We ran r²SCAN+rVV10 on the reaction OH* + N2H4 → NHNH2* + H2O (surface group's replacement) on hydroxylated bixbyite Y2O3(111) at a bridging-OH density of 3.1 nm⁻² (cell area 1.94 nm²) and found that its Y-N distance in the product between the atoms that were meant to bond is 3.04 Å.